First-principles data

Task: estimate the r2SCAN result for AlGa$_3$PAs$_3$ (Cm) ((010) plane strained biaxially by +1.6%).
Answer: longest distance from As to its first shell of neighbours 2.500 Å and strain normal to the (010) plane -0.784 %

Q: What does r2SCAN give for CoIrGeSi (Pmn21) (remark: doubtful: it includes the strain energy of another functional's geometry)?
A: The energy of formation is -0.38 eV/atom.